Computed values

rubidium silver bismuth chloride (Rb₂AgBiCl₆) (I4/m, No. 87), (100) face, d_slab = 3.7 Å by PET-OMAD-S (machine-learned potential) → surface energy 0.22 J/m2
Y2Ge3 (Immm), (001) surface, 8.3 Å film by r²SCAN+SOC → density of states within about 0.2 eV of the Fermi level 0.567 states/eV per atom
FrLuS₂, (112̄0) surface slab, thickness ≈ 8 Å, indices referred to the ordered cell, Cs substituted for the outermost Fr by SG4 → calculated band gap 2.38 eV
Sr₂N₂I (C2/c, No. 15) by DFT-r2SCAN → lattice constant a 15.82 Å, lattice constant b 4.270 Å, lattice constant c 7.005 Å
Zr₂S₃ (C2/m, No. 12), neutral Zr-site vacancy (V_Zr) (site 3 of 3), 30-atom simulation cell by AM05 → density of states within about 0.4 eV of the Fermi level 0.347 states/eV per atom
InSbTe2 (R-3m), Bi substituting for Te, 12.5% Bi by rev-vdW-DF2 → calculated gap between filled and empty levels 0.000 eV
Hf₂Zr₂GaSi (C2, No. 5) by DFT-PBEsol → bulk modulus 130 GPa
TiIrCo2 (P4/mmm) by DFT-HSE06 → density of states within about 0.4 eV of the Fermi level 0.524 states/eV per atom
chalcopyrite AgInSe2 (I-42d), Sc substituting for Ag, 1 in 10 by r²SCAN+D3(BJ) → substitution energy -1.22 eV
(101) CaZn₄Al₂ surface (I4/mmm, No. 139), d_slab = 4.1 Å by r²SCAN+D3(BJ)-ATM → work function 4.54 eV
yttrium(III) bromide (YBr₃) (R3̄, No. 148), 2D sheet, 2 ML by DFT (LDA) → electron affinity 3.75 eV
Hf₄NbMoC₄N₂ (C2, No. 5) by optB88-vdW → density of states within about 0.4 eV of the Fermi level 0.365 states/eV per atom
(010) wolframite-type magnesium molybdate surface, d_slab = 5.7 Å by DFT-HSE06 → surface energy 0.40 J/m2
Ba2TiSnO6 (Fm-3m), neutral Ti interstitial, 40-atom cell by r²SCAN+D3(BJ)-ATM → net spin moment of the cell 2 μB, largest spin moment on one atom 0.777 μB
TiPSe (Immm) by DFT-PBEsol → elastic Debye temperature 540.1 K
Ta3WRu2 (P4/mmm), (101) surface, 9.0 Å film by DFT-r2SCAN → surface energy 3.27 J/m2
Cu11Al (P-62m), (10-10) surface, 3.8 Å film by DFT-HSE06 → work function 4.32 eV
HfZrTaTe₄Se₂ (Cm, No. 8) by rVV10 → volume 28.6 Å³/atom
PuOBr (P4/nmm), (100) surface, 10.1 Å film by DFT-PBEsol → mean distance to the nearest neighbour 2.494 Å, distance between the film's outermost nuclei 7.770 Å, shortest distance between two atoms 2.142 Å
Hf₂ZrS₄Se₂ (P3m1, No. 156), neutral S interstitial (Sᵢ), 36 atoms per supercell, pure elements as reference by MACE-MPA-0+D3(BJ) (machine-learned potential) → defect formation energy 1.07 eV
beta-barium orthotitanate, Sr-on-Ba substitution (Sr_Ba) (6-fold site), on 1 of 8 sublattice sites by DD-RSH-CAM → calculated widest gap near the Fermi level 7.289 eV, calculated gap between filled and empty levels 7.289 eV
Mg2Ga (P-62m), (10-10) surface, 6.7 Å film by DFT-HSE06 (remark: doubtful: it includes the strain energy of another functional's geometry) → surface energy 0.78 J/m2
TiNb2Si6 (C222) by r²SCAN+SOC → volume 14.4 Å³/atom
Cr₂MnZnF₈ (C2/m, No. 12), neutral Li interstitial (Liᵢ), 24-atom simulation cell by DFT-r2SCAN (remark: not the ground state; doubtful) → calculated widest gap near the Fermi level 0.814 eV
BaRa₂Al₃Si₃H₃ (R3, No. 146) by DFT-r2SCAN → mean electron mass 0.31 m_e
BeZn3Se4 (R3m), (11-20) surface, 5.8 Å film by DFT-PBEsol → calculated smallest direct gap 2.152 eV
(112̄0) BaZn surface (P6₃/mmc, No. 194), d_slab = 11.5 Å by DFT-HSE06 → calculated band gap 0.00 eV
(101̄1) Mg₂Rh₃Ge₂ surface (R3̄m, No. 166), d_slab = 7.2 Å by DFT-HSE06 (remark: doubtful) → density of states within about 0.2 eV of the Fermi level 0.455 states/eV per atom
Ti₃Nb₂Ru₆Al (Pmm2, No. 25), neutral Al-on-Nb antisite defect (Al_Nb) (site 2 of 2), 24 atoms per supercell, pure elements as reference by DFT-PBEsol → defect formation energy -1.39 eV
ordered BaGeAs₁.₅P₀.₅ (C2, No. 5) by DFT-r2SCAN → density 5.033 g/cm³, mean distance to the nearest neighbour 2.606 Å, lattice constant a 10.89 Å, lattice constant b 7.427 Å, lattice constant c 7.387 Å, β of the conventional cell 131.7 °
Be₁₇Zr₂ (R3̄m, No. 166), neutral Be-site vacancy (V_Be) (12-fold site), Be-rich case, periodic cell with 38 atoms by DFT-r2SCAN → defect formation energy 2.11 eV
(001) Ag₄SnSe₅ surface (I4/m, No. 87), d_slab = 10.9 Å by DFT-PBEsol → work function 4.77 eV